Simulation summary

When tetragonal Zn5ScY4 [P4/mmm, no. 123] is calculated with r²SCAN, the CIE 1976 lightness is 75, the CIELAB red-green coordinate a* is 0.00, the CIELAB b* (+ yellow, − blue) is 0.00 and the CIELAB chroma C* is 0.00. We ran r²SCAN+U on TiV3Sb2(PO4)6 [P1] and found that its average atomic basin volume of titanium from Bader analysis is 8.1 Å^3, its average atomic basin volume of vanadium from Bader analysis is 8.0 Å^3, its average atomic basin volume of antimony from Bader analysis is 20.2 Å^3, its average atomic basin volume of phosphorus from Bader analysis is 2.9 Å^3 and its average atomic basin volume of oxygen from Bader analysis is 15.8 Å^3.